First-principles data

1. Ba2Ni3CuSi2 (space group P3m1, trigonal): r2SCAN elastic modulus c11 168 GPa, elastic modulus c12 61.5 GPa, elastic modulus c13 30.7 GPa, elastic modulus c33 124 GPa, elastic modulus c44 12.9 GPa, elastic modulus c14 -0.2 GPa
2. MnTaSe4 (space group C2/m): r2SCAN+rVV10 elastic modulus c46 -6.6 GPa
3. Hf4ZrN6 (space group Cmcm, orthorhombic): r2SCAN elastic modulus c44 77.2 GPa, elastic modulus c55 101 GPa, elastic modulus c66 187 GPa
4. Ca3Cu2Au4 (space group C2/m): r2SCAN elastic modulus c11 88.4 GPa, elastic modulus c12 67.2 GPa, elastic modulus c13 48.1 GPa, elastic modulus c22 129 GPa, elastic modulus c23 57.0 GPa, elastic modulus c33 98.3 GPa
5. BaInTaO5 (space group C2/c): r2SCAN (remark: elastically unstable) elastic modulus c46 28.4 GPa
6. Co2Si (space group Pnma, orthorhombic): r2SCAN elastic modulus c44 145 GPa, elastic modulus c55 88.3 GPa, elastic modulus c66 129 GPa
7. Zr2RuCu (space group P4/mmm, tetragonal): r2SCAN elastic modulus c11 245 GPa, elastic modulus c12 103 GPa, elastic modulus c13 118 GPa, elastic modulus c33 248 GPa, elastic modulus c44 60.1 GPa, elastic modulus c66 23.8 GPa
8. Ca6Au5 (space group Immm): r2SCAN elastic modulus c11 70.2 GPa, elastic modulus c12 34.4 GPa, elastic modulus c13 37.4 GPa, elastic modulus c22 75.8 GPa, elastic modulus c23 30.5 GPa, elastic modulus c33 69.0 GPa